First-principles data

According to PBE0@PBE, the (11-20) surface of GaAlB₂N₄ (space group P3m1, no. 156) (t_film = 4.3 Å) has a CBM depth below vacuum of 2.64 eV.
According to GGA-PBE, the (11-20) surface of GaAlPSb (space group P3m1) (6.1 Å film) has a CBM depth below vacuum of 4.47 eV.
According to revPBE+D3(BJ), a two-dimensional structure of ZnGa₂S₄ (zinc gallium sulfide) (space group R-3m, no. 166) (1 ML) has a CBM depth below vacuum of 3.83 eV.
According to GGA-PBE, the (001) surface of rock-salt PbSe (space group Fm-3m) (9.2 Å film) has a CBM depth below vacuum of 3.72 eV. When PbSe (Fm-3m) is measured, the electron affinity is 4.2 eV.